formula; symmetry; theory; remark; result
BiRuO4; P2/c; DFT (r2SCAN); -; "largest atom-resolved magnetic moment 1.27 μ_B; net magnetization 0.00 T; energy gain of the FM state over the most stable alternative spin configuration -236 meV per magnetic atom"
Cu2Ga2O5; Pna2_1, No. 33; DFT (r2SCAN); -; "largest atom-resolved magnetic moment 0.65 μ_B; net magnetization 0.00 T; energy gain of the FM state over the most stable alternative spin configuration -2 meV per magnetic atom"
Na2OsF7; P-3, No. 147; DFT (r2SCAN); the magnetic order is undecided; "largest atom-resolved magnetic moment 1.42 μ_B; net magnetization 0.00 T; energy gain of the FM state over the most stable alternative spin configuration -1 meV per magnetic atom"
CuNiF8; P2/c; DFT (r2SCAN); -; "largest atom-resolved magnetic moment 0.54 μ_B; net magnetization 0.00 T; energy gain of the FM state over the most stable alternative spin configuration -2 meV per magnetic atom"
Li5Fe2N4; I222; DFT (r2SCAN); -; "largest atom-resolved magnetic moment 2.91 μ_B; net magnetization 0.00 T"
ZrTi3Mn3Fe3Si2; P3m1, No. 156; DFT (r2SCAN); -; "largest atom-resolved magnetic moment 2.30 μ_B; net magnetization 0.36 T; magnitude of the spin polarization at the Fermi level 6 %"
Ni3Cu3Te; C2/m; DFT (r2SCAN); the magnetic order is undecided; "largest atom-resolved magnetic moment 0.23 μ_B; net magnetization 0.05 T; magnitude of the spin polarization at the Fermi level 23 %; energy gain of the FM state over the most stable alternative spin configuration 0.0 meV per magnetic atom"
Co3MnSe4; I4/mmm, No. 139; r²SCAN+rVV10; -; "largest atom-resolved magnetic moment 4.23 μ_B; net magnetization 0.00 T"